Computed values

Task: estimate the BEEF-vdW result for ZrMn6AlIn3Sn2 (P-6m2) (remark: doubtful: it includes the strain energy of another functional's geometry).
Answer: enthalpy of formation 0.04 eV per atom

Task: estimate the WC result for AgAsSe (Pnma) (remark: doubtful: it includes the strain energy of another functional's geometry).
Answer: enthalpy of formation 0.00 eV per atom

Task: estimate the r²SCAN+SOC result for YCuP (P-6m2).
Answer: enthalpy of formation -1.16 eV per atom

Task: estimate the r²SCAN result for Pt2NiCu9 (P-3m1).
Answer: enthalpy of formation -0.08 eV per atom

Q: What does r²SCAN+D3(BJ) give for a two-dimensional structure of AgCuS6 (C2/m) (1L) (remark: doubtful: the cell's symmetry or starting geometry may have kept it from a lower structure)?
A: The enthalpy of formation is -0.03 eV per atom.

Task: estimate the r²SCAN+rVV10 result for Hf4Zr4Ir4CoNi3 (P-43m) (remark: doubtful: it includes the strain energy of another functional's geometry).
Answer: enthalpy of formation -0.67 eV per atom

Task: estimate the GGA-PBEsol result for Hf3Pt2NiAl3 (P-62m).
Answer: enthalpy of formation -0.90 eV per atom

Q: What does r²SCAN give for ZrPtZn (P-62m)?
A: The enthalpy of formation is -0.90 eV per atom.